{"formula": "gas-phase dissociative ionization e⁻ + GeH(NMe2) → GeH + NMe2⁺ + 2 e⁻", "xc": "PBE0-D3(BJ)//ωB97X-D3(BJ)", "remark": "not checked against measurements; a ground state's spin is unsure; the ion is taken intact, though it has a lower isomer", "thermochemical threshold at 0 K [eV]": 11.91}
{"formula": "non-crystalline InGaZnO4", "case": "O atom (bonded to 1 In, 1 Ga and 2 Zn; 2.53 Å from the defect) at interstitial H (charge -1; as H on metal; nearest metals In at 1.8 Å, In at 2.0 Å, Ga at 2.7 Å, Zn at 2.7 Å and Zn at 3.0 Å)", "xc": "r2SCAN", "remark": "not checked against measurements; a learned potential made the glass; usually not the lowest form at this charge; includes a lasting rearrangement of the glass; without the cell's charged background, about 0.2 eV higher per unit of positive charge; with the core hole its sign may differ", "initial-state O 1s core-level shift (CLS) from the mean O binding energy in the defect-free film [eV]": -0.14, "initial-state O 1s core-level shift (CLS) from the same atom's binding energy in the pristine structure [eV]": -0.13}